We ran PBEsol on HSE06 geometries on O_As in zinc-blende gallium(III) arsenide in F-43m, cubic (charge 0, spin 1/2, about C3v symmetry, nucleus: As with 4 Ga at 2.45 to 2.48 Å, 8.33 Å from the atom with the most spin, mean of 6 alike) (remark: this charge is never the stable one) and found that its quadrupole coupling constant e²qQ/h of ⁷⁵As is 12.3 MHz and its Voronoi spin population of the atom is 0.004 electrons.